At the PET-MAD-S 1.6 (machine-learned potential) level, HfTiV3Mo2 (C2/m) shows a transverse speed of sound in a polycrystal of 1.871 km/s and an elastic Debye temperature of 252.4 K.

According to LDA, a neutral aluminum monovacancy (next to 1 P and 3 Sb) in AlGaPSb (P3m1, No. 156) (calculated in a cell of 48 atoms) (remark: doubtful) has a net spin moment of the cell of 0.000 μB and a largest spin moment on one atom of 0.000 μB.

According to GFN1-xTB (tight binding), W<sub>3</sub>Se<sub>5</sub>Te (Cm, No. 8) (remark: doubtful: it relaxed to a cell whose proportions differ from the given one's by over 8%) has a volume of 19 Å³ per atom.

According to r2SCAN, Zn<sub>3</sub>AuSr<sub>2</sub> (Fmmm, No. 69) has a lattice constant a of 8.498 Å, a lattice constant b of 9.032 Å and a lattice constant c of 15.62 Å.